HSE06-D3(BJ)//r2SCAN+rVV10 with a ωB97M-V cluster correction predicts that the etch step (*O)3SiF + CF2(g) → (*O)2SiF-CF2-*O (CF2 inserting into the Si-O back bond) on amorphous SiO2 slab terminated with OH at an areal density of 4.1 nm⁻² (initial Si coordination: F at 1.58, O at 1.60, O at 1.61, O at 1.63 Å, bond broken: 1.60 Å, lateral cell area 1.45 nm²) (remark: r2SCAN+rVV10 missed its lab check on barriers; one patch of a glass that a learned potential made; one site of one small amorphous model; the reference surface relaxed to a lower form; the surface is metastable, as it has a lower form) has an E(TS) − E(adsorbed reactants) of 0.79 eV, an E_TS (relative to separated reactants) of 0.66 eV, a back-reaction barrier of 0.85 eV and an overall activation barrier ΔE‡ (largest uphill difference between any state and a subsequent one) of 0.79 eV. ωB97M-V/SMD//B3LYP-D4 gives IM2 in aqueous HF2⁻/NH4⁺ cleavage of the In–O bond of the In2O3 model cluster In(OH)2(H2O)–OIn(OH)2(H2O) (3 further explicit waters, etchant at 1 mol/L, its parts already together, a path on which the metal first binds the new group; at this point: with the bond whole and a new group other than water on the metal) a Wiberg bond order (WBO) of the indium–oxygen bond to the leaving group of 0.35, an IAO charge on the central In atom of 1.58 e and a charge of the departing O atom in the intrinsic atomic orbital basis of -0.91 e. ωB97M-V//r2SCAN+rVV10 predicts that the reaction H2O(g) + Cl* → OH* + HCl(g) (exchange with a surface group; the molecule's H atom bonds to the surface group's Cl atom, and the rest of the molecule stays on the surface) at a surface Al atom on otherwise uncovered (10-10) surface of AlN (H on an adjacent N, 1.23 nm² surface cell) (remark: not checked against measurements; a barrierless path may exist; the saddle may be that of another motion) has a surface reaction barrier from the adsorbed reactant, E_act of 0.14 eV, a TS energy vs. separated reactants of 0.29 eV, an E_a,rev (from adsorbed products) of 0.37 eV and an effective energy barrier including the desorption step (largest climb from any state to any later state) of 0.77 eV. r2SCAN+rVV10 predicts that an O atom (in ClO2W; bonded to W, and to Cu of the surface; one of 2 alike) of reacted WO2Cl2 (split into ClO2W (on Cu) and Cl (on Cu)) on bare Cu(111) (coverage 1.14 per nm²) (remark: other products may be lower) has a bonded O–W distance of 1.74 Å, an adsorbate–surface O–Cu bond length of 2.12 Å and a height above the topmost non-hydrogen atom of the adsorbate-free surface of 2.2 Å. LAK on r2SCAN geometries predicts that a Ga atom (bonded to 5 O; 3.56 Å from the defect) at an O vacancy holding one H (charge -1; as H on metal; the missing O was bonded to 1 Ga and 2 Zn; nearest metals Zn at 1.6 Å, Ga at 1.6 Å, Zn at 2.6 Å, Zn at 2.7 Å and Zn at 3.4 Å) in amorphous InGaZnO_x (In/Ga/Zn molar ratio 2/1/1) (remark: such values missed their lab check; a learned potential made the glass; it may ionize in a larger cell; metals trap two of the electrons, and in HSE06 such forms are almost never as stable as charge +1) has a C_Q(⁷¹Ga) of 15.6 MHz. r2SCAN gives a Si vacancy with added H near the interface of HfSiO4 on Si(001) (3.1 Å into the Si from interface 1, the upper (001) face of Si against HfSiO4) (remark: one site in one model; its depth differs with its charge; the same calculation in HSE06 missed its lab check) a +1/0 trap level above the silicon valence band edge of 0.11 eV. RPBE//rev-vdW-DF2 predicts that CH3CH2I adsorbed on Ru(0001) precovered with 1.9 (Cp) per nm² (1.59 nm² cell) (remark: the same calculation in rev-vdW-DF2 missed its lab check on clean surfaces; the clean surface's cell may differ in width) has a change in adsorption energy relative to the clean surface (positive = weaker binding) of 0.34 eV. r2SCAN+rVV10//rev-vdW-DF2 gives SiH3N(CH3)2* ⟶ N(CH3)2* + SiH3* on Ru/Si-terminated RuSi(110) with the CsCl structure and an Si areal density of 14.4 per nm² (surface cell area 0.97 nm²) (remark: the same calculation in rev-vdW-DF2 missed its lab check on clean surfaces' barriers; the surface itself rearranges) a reverse reaction barrier with respect to separately adsorbed products of 0.76 eV.